Calculated properties

According to r²SCAN on HSE06 geometries, the Cu_i–In_Hf pair in monoclinic HfO2 (charge -1, spin 1/2, about C1 symmetry, nucleus: Cu with 3 O at 1.96 to 2.27 Å, 1 In at 2.58 Å and 3 Hf at 2.58 to 2.76 Å, part of the defect and with the most spin) (remark: this charge is never the stable one) has a net spin on the atom (in its Voronoi cell) of 0.268 electrons.
According to RPBE on r²SCAN geometries, manganese diffusion by exchange with a vacancy in Ru2Al3 [I4/mmm, no. 139] (occupying the Ru lattice site, associated with a missing Ru atom) (remark: not checked against measurements; an upper bound; activation energies built on it missed their lab check) has a migration barrier (within the (001) plane) of 3.00 eV, a upper bound on the migration barrier (in all three dimensions) of 5.83 eV and a top of the highest hop in which the guest moves (above the lowest guest-vacancy pair) of 2.30 eV.
At the HSE06-D3(BJ)//r²SCAN+rVV10 level, the reaction O-H* + Zr(OtBu)4 → O-Zr(OtBu)3* + tBuOH (first ligand exchange) on hydroxylated monoclinic ZrO2(-111), with 4.5 bridging OH per nm² (A_cell = 1.33 nm²) (remark: r2SCAN+rVV10 missed its lab check on barriers; the path ends above the lowest product, and the step's own rise may be far lower) shows an overall barrier (largest rise from any state to a later one, desorption included) of 1.58 eV.
According to rev-vdW-DF2, gaseous Ti(C11H21Si2)2(NH2) (C11H21Si2 has SMILES C[Si](C)(C)c1cc[c-]([Si](C)(C)C)c1) (of the crystal in space group P21/c, Z = 4 (primitive cell)) has a dipole moment of 0.19 D, a mean Ti-N bond length of 1.953 Å and a mean Ti-C bond length of 2.374 Å.
At the PBEsol on r²SCAN geometries level, interstitial O (0.9 Å outside the electrode's outer plane; nearest its centre are O at 0.0 Å, Hf at 2.0 Å and Ti at 2.0 Å) in a stack of monoclinic HfO2(001) between TiN(111) electrodes (remark: atoms' shifts narrowly missed their lab check; one small model of the interface) shows an initial-state N 1s binding-energy shift caused by the defect (one atom 2.8 Å from the defect's centre) of 0.01 eV, an initial-state O 1s binding-energy shift caused by the defect (one atom 2.8 Å from the defect's centre) of -0.01 eV, an initial-state O 1s binding-energy shift caused by the defect (one atom 2.9 Å from the defect's centre) of -0.12 eV, an initial-state O 1s binding-energy shift caused by the defect (one atom 3.0 Å from the defect's centre, the lower in value of 2 sorts there) of -0.10 eV, an initial-state O 1s binding-energy shift caused by the defect (one atom 3.0 Å from the defect's centre, the higher in value of 2 sorts there) of -0.04 eV and an initial-state O 1s binding-energy shift caused by the defect (one atom 3.2 Å from the defect's centre) of 0.06 eV.
According to transition-state theory on RPBE with PBEsol's prefactor, a single magnesium adatom at the B-type step edge, with its triangular microfacet, on palladium (111) (remark: the same calculation in r2SCAN+rVV10 missed its lab check on barriers; the slab's magnetism may be an artefact) has a rate per path of hopping on the terrace (25 °C) of 1.3e+11 s⁻¹.
At the RPBE//r²SCAN+rVV10 level, the reaction Ga* + F* + H2O(g) → Ga(OH)* + HF(g) at a top Ga atom (originally bonded to 5 F) on GaF3(01-12) at its fivefold site (2.01 nm² cell) (remark: not checked against measurements) shows a reaction energy of the ligand's uptake of -0.17 eV.
At the r²SCAN+rVV10 level, a shorted capacitor of wurtzite AlN (0001) on Pt(111) and under Ti-ended TiN(111) (8 cation planes thick, fcc Pt and rock-salt TiN strained to fit the film, abrupt single-domain model, polarized away from the top interface, at the interface that the polarization points away from) (remark: not checked against measurements) shows a distance from the film's outermost cations to the electrode's first plane of 2.62 Å, a buckling of the electrode's first plane of 0.00 Å, a Bader charge of the nearer half of the electrode of 5.47 e/nm², a mean Bader charge of the film's outermost N of -2.26 e and a greatest height of the film's N beyond its outermost cations of 0.59 Å.
At the r²SCAN level, cleavage through a sheet of interstitial B in the (111) plane of Al [Fm-3m, no. 225] (3.63 B atoms/nm² (1 per 4 primitive in-plane cells), charge-neutral supercell, cleavage plane between atomic layers 2.30 Å apart, B in the crystal prior to cleavage) (remark: estimated from the stress that remains) shows an expansion normal to the sheet of 0.32 Å.
According to PBEsol ΔSCF on HSE06 geometries, an O atom (bonded to 1 Si at 1.61 Å and 2 Hf at 2.11 to 2.26 Å; 0.4 Å into the amorphous SiO2 from the SiO2/HfO2 interface nearest the channel's lower face) in a stack of HfO2/SiO2 gate stack on Si0.5Ge0.5(001) biaxially strained to Si (remark: atoms' shifts narrowly missed their lab check; one small model of the interface; the alloy is an ordered stand-in) has a core-level O 1s binding-energy shift (relative to the mean line inside the amorphous SiO2 on the channel's upper face) of -0.40 eV, an initial-state part of the O 1s shift (relative to the mean line inside the amorphous SiO2 on the channel's upper face) of 0.23 eV and a final-state (screening) part of the O 1s shift (relative to the mean line inside the amorphous SiO2 on the channel's upper face) of -0.63 eV.
According to HSE06-D3(BJ) on r²SCAN+rVV10 geometries, a bilayer of boron phosphide on WSSe (Se-W-S from the bottom) in AbA Ab stacking (site order bottom to top, uppercase = anion, coherently strained layers) (remark: not checked against measurements) has an electrostatic potential step (vacuum above minus below) of -704.8 mV.
At the r²SCAN on r²SCAN+rVV10 geometries level, reacted MoF6 (split into F5Mo (on O and Y) and F (on Y)) on clean bixbyite Y2O3(111) surface (θ = 0.52 nm⁻²) (remark: other products may be lower) shows a shift of the vacuum level by the adsorbate (relative to the adsorbate-free surface) of 0.50 eV.
According to HSE06 on r²SCAN geometries, an O atom (of a hydroxyl; neighbours Zn at 1.89 Å (which has 4 O), Zn at 1.94 Å (4 O), Zn at 2.05 Å (4 O); H at 1.060 Å; 1.06 Å from the defect) at interstitial H (charge +1; as a hydroxyl; nearest metals Zn at 2.4 Å, Zn at 2.4 Å, Zn at 2.5 Å, Zn at 2.6 Å and In at 2.6 Å) in a-InZnO (In:Zn = 1:2) (remark: such values missed their lab check; a learned potential made the glass) has a quadrupole coupling C_Q of ¹⁷O of -2.46 MHz and a field-gradient asymmetry η of 0.26.
At the HSE level, P on Si's site next to Sn on Si's site in alpha-quartz SiO2 [P3221] (charge 0, spin 1/2, about C1 symmetry, nucleus: P with 4 O at 1.49 to 1.55 Å, part of the defect, 3.19 Å from the atom with the most spin) shows a net spin on the atom (in its Voronoi cell) of 0.005 electrons, a net p spin on the atom (in its PAW sphere) of 0.001 electrons and a net d spin on the atom (in its PAW sphere) of 0.002 electrons.
According to PBEsol on HSE06 geometries, Mn on B's site in BN [F-43m] (charge +1, spin 1/2, about D2d symmetry) (remark: not a gapped ground state in this method) has a net spin on all the B atoms of 0.08 electrons, a net spin on all the Mn atoms of 0.93 electrons and a net spin on all the N atoms of -0.01 electrons.
At the r²SCAN-D4/SMD//B3LYP-D4 level, aqueous Ga-N scission with HBr as the etching species (GaCl2(H2O)-NH2 cluster for GaN) (1 M pre-complexed etchant, +3 explicit H2O, new metal-ligand bond forms first) (remark: this method missed its lab check; includes the metal's uptake of water; the metal may hold too few waters) shows a Gibbs energy of the first transition state relative to the separated reactants (Ga-Br forms, 25 °C) of 16.6 kJ/mol.
According to HSE06 on r²SCAN+rVV10 geometries, a free-standing (100) film of 6 cation layers cut from antipolar orthorhombic (Pbca) Hf0.5Zr0.5O2 (indexed on a 10.0 × 5.2 × 5.1 Å cell, Hf and Zr in alternate planes, with 1 × (O replaced by 2 F) on each face per 27 Å² cell) (remark: not checked against measurements; the bare film is only metastable) has an energy change from the bare film (per O replaced by 2 F, taking up HF and giving off H2O, negative if favorable) of -2.461 eV and a change in ionisation energy from the bare film (from the bulk band edge, mean of both faces) of 1.27 eV.
According to r²SCAN, a Zn atom (bonded to 4 O; 3.96 Å from the defect) at an O vacancy (charge +2; the missing O was bonded to 3 In; nearest metals In at 2.2 Å, In at 2.4 Å, In at 2.7 Å, Zn at 2.9 Å and In at 3.4 Å) in a-InZnO (In:Zn = 5:1) (remark: such values missed their lab check; a learned potential made the glass) has a quadrupole coupling C_Q of ⁶⁷Zn of 20.7 MHz and a field-gradient asymmetry η of 0.65.
At the LAK on r²SCAN geometries level, a Zn atom (bonded to 5 O; 3.92 Å from the defect) at an O vacancy holding one H (charge -1; as H on metal; the missing O was bonded to 1 In, 2 Ga and 1 Zn; nearest metals Ga at 1.7 Å, Zn at 2.1 Å, In at 2.3 Å, Ga at 2.6 Å and Ga at 3.4 Å) in amorphous mixed oxide of indium, gallium and zinc in the atomic proportions 1:4:1 (remark: such values missed their lab check; a learned potential made the glass; metals trap two of the electrons, and in HSE06 such forms are almost never as stable as charge +1; includes a lasting rearrangement of the glass) shows a quadrupole coupling C_Q of ⁶⁷Zn of 22.4 MHz.
At the PBEsol on HSE06 geometries level, Au on Si's site next to interstitial Cr in diamond cubic Si [Fd-3m] (charge +1, spin 1, about C3v symmetry, nucleus: Si with 4 Si at 2.34 to 2.41 Å and 1 Cr at 2.50 Å, 2.5 Å from the atom with the most spin, mean of 3 alike) (remark: may be spin-contaminated) shows a net spin on the atom (in its Voronoi cell) of 0.059 electrons.
According to r²SCAN+rVV10, polar orthorhombic (Pca21) ZrO2 with La on 6.25% of the cation sites and Ta on 6.25% of the cation sites (clamped to the polar phase's (001) plane at +2% biaxial strain, in its own lowest orientation, one quasi-random Zr28La2Ta2O64 cell) (remark: not checked against measurements) has a calculated band gap (counting any defect levels) of 4.1 eV.
According to optB86b-vdW on r²SCAN geometries, dissolved Y in WN [Pm-3m, no. 221] (rich limits from the elemental reference phases or the onset of spontaneous vacancy formation, neglecting secondary compound phases) (remark: not checked against measurements) has an equilibrium activation energy of diffusion as an interstitial, from its most stable site (W-rich) of 6.37 eV and an equilibrium activation energy of diffusion as an interstitial, from its most stable site (N-rich) of 6.46 eV.
According to HISS, the V_In–Zn_In pair in c-In2O3 (on In bonded to 6 O at 2.18 Å on average and In bonded to 6 O at 2.19 Å on average, magnetization 2 μB per cell at charge 0 and 1 μB per cell at charge -1) (remark: a lower electronic state was found; such barriers missed their lab check, and real ones can be far lower) has a classical capture barrier from the configuration-coordinate curves (electron capture at charge 0) of 0.03 eV and a Marcus capture barrier (electron capture at charge 0) of 0.02 eV.
According to r²SCAN, the 12 O atoms (those within 4 Å of the defect) at an O vacancy (charge 0; the missing O was bonded to 3 Ga; nearest metals Ga at 1.4 Å, Ga at 2.2 Å, Ga at 2.8 Å, Zn at 3.3 Å and Ga at 3.3 Å) in amorphous Ga-Zn oxide (Ga:Zn = 2:1) (remark: not checked against measurements; a learned potential made the glass) has a mean initial-state O 1s binding-energy shift (relative to the same atoms without the defect) of 0.05 eV.